Calculated properties

At the transition-state theory on r²SCAN+rVV10 (no better than guessing on published processes) level, the initial uptake of bis(ethylcyclopentadienyl)ruthenium after the inhibitor iodoethane (100 Pa; a full layer wherever it stays) on bare Ru(0001) versus amorphous Si3N4 with 4.3 NH2 and 4.3 NH per nm² (precursor at 10 Pa) (remark: this method missed its lab check on sticking probabilities; first steps on ideal surfaces, not a film's selectivity; one patch of a glass that a learned potential made; the slab has a lower form; this approach missed its lab check on selectivity; uptake on Ru(0001) is rough; uptake on Si3N4 is rough) shows a lg of the substrate-to-substrate uptake rate ratio, Ru(0001) divided by Si3N4, T = 150 °C of 17.4, a lg of the substrate-to-substrate uptake rate ratio, Ru(0001) divided by Si3N4, T = 250 °C of 14.0 and a lg of the substrate-to-substrate uptake rate ratio, Ru(0001) divided by Si3N4, T = 350 °C of 11.8.